Simulation summary

According to r²SCAN, the complex formed by a N dopant on an O site and an O vacancy defect in α-aluminum oxide (charge -1, C1 symmetry) has an average distance between the defect N atom and 4 neighboring Al atoms of 1.856 angstrom and a total spin magnetic moment of 0 μB.